amorphous Hf2Si2O5N2, reaction Hf-N + HCl → Hf-Cl + H-N of one molecule with one Hf-N bond, at one 2.12 Å bond picked for a low transition state, with the attacked Hf bonded to 3 O and 2 N, and the leaving N to 1 Si and 2 Hf at angles of 99° and 135° to the bond, in the product / r2SCAN+rVV10 (remark: a learned potential made the glass; the attacked bond doesn't fully break) / r(Hf_attacked–N_leaving): 2.23 Å / Hf–Cl distance (attacked atom to the molecule's Cl): 2.58 Å / interatomic distance between the reacting molecule's Cl and the migrating H: 2.89 Å / distance between the leaving-group nitrogen and the transferring hydrogen: 1.04 Å